We ran WC on the (11-20) face of yttrium platinum phosphide YPtP (space group P-6m2, hexagonal) (6.1 Å film) and found that its density of electronic states g(E) within roughly 0.2 eV on either side of the Fermi level is 0.389 states/eV per atom.

We ran r²SCAN+SOC on the (100) face of praseodymium boride PrB4 (space group P4/mbm, tetragonal) (3.6 Å film) and found that its density of electronic states g(E) within roughly 0.2 eV on either side of the Fermi level is 0.381 states/eV per atom, its maximum site-projected spin moment is 1.951 μB and its maximum on-site orbital magnetic moment (absolute value) is 0.430 μB.

We ran HSE06 on the (001) surface of Ni2SeTe2 (space group P-1) (5.0 Å film) and found that its density of electronic states g(E) within roughly 0.2 eV on either side of the Fermi level is 0.565 states/eV per atom.

We ran optB86b-vdW on the (100) face of barium calcium antimonide BaCaSb (space group P4/nmm, tetragonal) (12.3 Å film) and found that its density of electronic states g(E) within roughly 0.2 eV on either side of the Fermi level is 1.150 states/eV per atom.

When the (10-10) surface of Sc4Zn3Si (space group R-3m) (4.0 Å film) is calculated with HSE06, the density of electronic states g(E) within roughly 0.2 eV on either side of the Fermi level is 0.600 states/eV per atom.

When the (100) face of Pt-Al compound Pt5Al (space group C2/m, monoclinic) (5.7 Å film) is calculated with HISS, the density of electronic states g(E) within roughly 0.2 eV on either side of the Fermi level is 0.430 states/eV per atom.

When the (10-10) face of Th-Pt-Al compound ThPtAl (space group P-62m, hexagonal) (18.7 Å film) is calculated with TASK, the density of electronic states g(E) within roughly 0.2 eV on either side of the Fermi level is 0.456 states/eV per atom.

We ran WC on the (001) surface of HfVGe (space group P4/nmm) (7.2 Å film) and found that its density of electronic states g(E) within roughly 0.2 eV on either side of the Fermi level is 1.407 states/eV per atom.

We ran HSE06 on the (100) face of V-Ru-Ni compound V4Ru4Ni5 (space group I4/m, tetragonal) (9.2 Å film) and found that its density of electronic states g(E) within roughly 0.2 eV on either side of the Fermi level is 0.448 states/eV per atom.

We ran TM on YNbAsO (100) (space group P4/nmm, tetragonal) (3.9 Å film) and found that its density of electronic states g(E) within roughly 0.2 eV on either side of the Fermi level is 0.559 states/eV per atom.

We ran PBEsol on the (110) face of Co-Cu-Al compound Co3CuAl2 (space group P4mm, tetragonal) (3.9 Å film) and found that its density of electronic states g(E) within roughly 0.2 eV on either side of the Fermi level is 0.808 states/eV per atom and its maximum site-projected spin moment is 1.518 μB.

When a (001) film of ordered Ta0.8Nb0.2C (about 9 Å thick, with Ti for the outermost Ta) is calculated with BEEF-vdW, the density of electronic states g(E) within roughly 0.2 eV on either side of the Fermi level is 0.207 states/eV per atom.

We ran MGGAC on the (010) face of tungsten vanadium oxide WVO4 (space group Pbcn, orthorhombic) (16.6 Å film) (remark: not the ground state; doubtful: the cells may be in different spin or electronic states, so their differences needn't come from the stated change) and found that its density of electronic states g(E) within roughly 0.2 eV on either side of the Fermi level is 0.191 states/eV per atom and its spin polarization ratio near the Fermi energy is 67.55 %.

When the (10-10) surface of Hf2RuAl3 (space group P63/mmc) (9.0 Å film) is calculated with PBEsol, the density of electronic states g(E) within roughly 0.2 eV on either side of the Fermi level is 0.840 states/eV per atom.

When the (10-10) face of Nb-Ni-Al compound NbNi2Al (space group P6_3/mmc, hexagonal) (10.4 Å film) is calculated with HSE06, the density of electronic states g(E) within roughly 0.2 eV on either side of the Fermi level is 0.625 states/eV per atom.

When the (10-10) face of iron aluminum silicide Fe3Al2Si (space group P6_3/mmc, hexagonal) (8.3 Å film) is calculated with PBEsol, the density of electronic states g(E) within roughly 0.2 eV on either side of the Fermi level is 0.760 states/eV per atom, the spin polarization ratio near the Fermi energy is -40.00 % and the maximum site-projected spin moment is 2.016 μB.